- 4H-SiC, Mg atom occupying a Si lattice site next to a vanadium atom occupying a Si lattice site, 4H polytype, charge -2, C1 symmetry, local vibrational mode: the 3rd highest of 4, mostly of atoms other than the defect's Mg, in a phonon gap: r2SCAN meta-GGA (remark: its lab check passed, but had no case like this) change in harmonic vibrational wavenumber when magnesium-26 replaces magnesium-24 in the defect center -1.7 1/cm